Simulation summary

| compound | symmetry | system | functional | calculated band gap [eV] |
|---|---|---|---|---|
| Ta4Mo | - | (100) film, about 11 Å thick ({210} on the underlying cubic axes), with Zr for the outermost Ta | HSE06 | 0.0 |
| FeTaP | #62 | - | MS1 | 0.0 |
| InAg2Sr2(0 1 0) surface | #15 | film 9.1 angstroms in thickness | HSE06 | 0.0 |
| Ag2SiSeTe2 | #36 | - | B3LYP | 1.5 |